Computed values

| Formula | Symmetry | Case | Method | Result |
|---|---|---|---|---|
| CaMg3Cd2Bi4 | C2/m | - | r²SCAN+rVV10 | net magnetization 0.0 μB/atom |
| strontium rhodium germanide SrRh$_{5}$Ge$_{3}$ | P6$_{3}$/m | NM calculation | r²SCAN | atomic volume 16 Å3/atom |
| copper vanadium oxide CuV$_{2}$O$_{5}$ | Pmmn | - | r²SCAN+U | ΔH$_{f}$ -2.0 eV atom⁻¹ |
| CF4 | C2/c | - | r²SCAN+rVV10 | lattice energy U$_{L}$ 27.9 kJ/mol |